First-principles data

A germanium substitutional on gallium (GeGa) (site 1 of 6) in InGa6P3As4 [R3m] (1 out of 18) was studied in hybrid DFT (HSE06) (remark: doubtful), where its calculated widest gap near the Fermi level equals 0.613 eV, its net spin moment of the cell equals 0.500 μB and its largest spin moment on one atom equals 0.057 μB.